Calculated properties

## MoTa5Te4 [Cmmm, #65]
DFT (r2SCAN) results
phonon-limited resistivity at 300 K along the most conductive direction (r2SCAN): 35.52 uOhm cm
r2SCAN electrical resistivity anisotropy ratio (max/min): 9.81
Ziman resistivity ρ_e-ph at T = 77 K (r²SCAN): 9.50 uOhm cm
temperature coefficient of resistivity (TCR) due to electron-phonon scattering at 300 K, calculated with r2SCAN: 0.351 % per K
Drude relaxation time at 300 K (r2SCAN): 7.9 fs
r2SCAN plasma frequency: 3.48 eV

## Mg2Sc2Zr6C3N7 [Cmmm]
DFT (r2SCAN) results
phonon-limited resistivity at 300 K along the most conductive direction (r2SCAN): 29.34 uOhm cm
r2SCAN electrical resistivity anisotropy ratio (max/min): 1.50
Ziman resistivity ρ_e-ph at T = 77 K (r²SCAN): 2.11 uOhm cm
temperature coefficient of resistivity (TCR) due to electron-phonon scattering at 300 K, calculated with r2SCAN: 0.499 % per K
Drude relaxation time at 300 K (r2SCAN): 14.7 fs
r2SCAN plasma frequency: 3.06 eV

## CsCl-type AlRu
DFT (r2SCAN) results
phonon-limited resistivity at 300 K along the most conductive direction (r2SCAN): 6.77 uOhm cm
r2SCAN electrical resistivity anisotropy ratio (max/min): 1.00
Ziman resistivity ρ_e-ph at T = 77 K (r²SCAN): 0.91 uOhm cm
temperature coefficient of resistivity (TCR) due to electron-phonon scattering at 300 K, calculated with r2SCAN: 0.373 % per K
Drude relaxation time at 300 K (r2SCAN): 11.2 fs
r2SCAN plasma frequency: 8.02 eV